Task: estimate the TM result for the neutral Se vacancy (V_Se) in thallium copper manganese selenide (TlCuMnSe2) (space group #119) (25-atom cell, from the pure elements) (remark: not the ground state; doubtful: it includes the strain energy of another functional's geometry).
Answer: formation energy 3.3 eV